DFT results

Al3 As5 Ga2 [Cm, #8] by DD-RSH-CAM => calculated band gap 2.00 eV
FeB2 [P6/mmm], on the lattice of MoB2 by DFT-PBEsol => mean distance to the nearest neighbour 1.960 Å, mean distance from the Fe site to its 12 nearest neighbours 2.395 Å
Hf2 In1 N1 [P6_3/mmc, #194] by DFT-PBEsol (remark: without LO-TO splitting) => highest zone-center phonon 542 cm⁻¹
Ca2 Nb1 O3 [C2/m, #12] by DFT-r2SCAN (remark: doubtful: a missing or small moment may come from starting with too little spin, or none) => calculated band gap 0.00 eV
Al3 As1 P2 [Imm2, #44], +1% (100) biaxial strain by DFT-r2SCAN => volume 21.5 Å³ per atom
Al1 V1 [Pmma, #51] by rSCAN (remark: doubtful: it includes the strain energy of another functional's geometry) => formation energy -0.26 eV per atom
YGaTe3 [Cmc21] by DD-PBE0 => calculated band gap 1.01 eV
H6 Li2 O6 Pt1 [P-3, #147], -2.25% (0001) biaxial strain by B1WC => calculated band gap 4.38 eV
Cd2 Mg2 Se1 Te3 [Amm2, #38] by DFT (LDA) => electron effective mass 0.12 electron masses
Hf3TiPd2 [P4mm], -2.4% biaxial strain in the (001) plane by DFT-PBEsol (remark: doubtful) => energy relative to the unstrained cell 6.978 meV/atom
B2 C2 Mg1 [Pnnm, #58], under 5 GPa pressure by PET-MAD-S 1.6 (machine-learned potential) => mean lattice thermal conductivity at 300 K 51.52 W/(m K), mean lattice thermal conductivity at 300 K with a single isotope of each element 58.86 W/(m K)
C3 Sn7 [Imm2, #44] by DFT (LDA) (remark: doubtful: it includes the strain energy of another functional's geometry) => formation energy 0.67 eV per atom
Ba1 Ca1 Si2 Zn2 [P-3m1, #164] by DFT-HSE06 => calculated band gap 0.00 eV
BiSbO3 [Pna21], -1.5% uniaxial strain along [100] by DFT-PBEsol => volume 17.0 Å³ per atom
Bi2InSbTe6 [Cm] by r2SCAN+D3(BJ) => formation energy -0.26 eV per atom
Nb1 Ru2 Zr1 [Fm-3m, #225] by DFT-r2SCAN (remark: doubtful: two programs disagree under PBEsol) => electron-phonon coupling constant λ 0.776
BAl5N4P2 [P3m1] by PET-MAD-S 1.6 (machine-learned potential) => shear modulus (Hill average) 93.68 GPa, Young's modulus (Hill average) 234.1 GPa, elastic constant C11 277.8 GPa, elastic constant C12 85.08 GPa, elastic constant C13 84.44 GPa, elastic constant C33 344.8 GPa
Zn2TiO4 [Pbam], on the lattice of Zn2HfO4 by DFT-HSE06 => calculated smallest direct gap 3.776 eV; vs experimental value: unstrained Zn2TiO4 (cubic inverse spinel, Fd-3m): optical gap = 3.44 eV (direct Tauc plot, phase assigned within multiphase powder, diffuse reflectance Tauc plot)
HfZr2VN4 [Pmmm] by GAM => volume 11.6 Å³ per atom
Al2 Au2 Cu1 Sc2 Zn1 [P-4m2, #115] by DFT-r2SCAN => volume 16.5 Å³ per atom
Al1 As1 Ga1 Sb1 [Pmc2_1, #26] by PBEsol+D3(BJ) => volume 25.0 Å³ per atom
Ag2 S4 Ti1 Zn1 [I-4, #82] by DFT-PBEsol => hole mass (harmonic mean over directions) 0.959 m_e, shear modulus (Hill average) 14.01 GPa, Young's modulus (Hill average) 39.48 GPa, elastic constant C11 86.93 GPa, elastic constant C12 65.91 GPa
MgCl2 [P63mc] by HSE06+D3(BJ) => calculated band gap 7.07 eV; vs experimental value: MgCl2 (R-3m): band gap = 9.2 eV
B1 Sc2 [P-3m1, #164] by rVV10 => density of states within about 0.2 eV of the Fermi level 1.444 states/eV per atom, mean Fermi velocity 2.084 10⁵ m/s